Calculated properties

formula  system  theory  remark  O 1s XPS binding energy shift (initial-state approximation) referenced to the mean of all O sites in the defect-free film [eV]  O 1s binding energy shift in the initial-state approximation, relative to the same atom without the defect [eV]
amorphous InGaZnO4  O atom (bonded to 1 In, 2 Ga and 1 Zn; 3.26 Å from the defect) at an O vacancy holding one H (charge +1; as H on metal; the missing O was bonded to 1 In, 1 Ga and 1 Zn; nearest metals Ga at 2.0 Å, In at 2.3 Å, Zn at 2.5 Å, Ga at 2.8 Å and Ga at 3.2 Å)  r2SCAN  not checked against measurements; a learned potential made the glass; without the cell's charged background, about 0.2 eV higher per unit of positive charge; with the core hole its sign may differ  0.57  0.10